WSSe, W-site Cr in a sheet, 14.3% Cr | HSEsol (remark: doubtful) | calculated widest gap near the Fermi level: 1.898 eV | calculated gap between filled and empty levels: 1.898 eV
tetragonal BiLaSr (I4/mmm) | PET-OMat-S (machine-learned potential) | volume: 37.1 Å³/atom
rock-salt MgS (Fm-3m) | r2SCAN+rVV10 | calculated band gap: 3.38 eV
CrNbO4 (I-4m2) | HSE06 | largest spin moment on one atom: 2.875 μB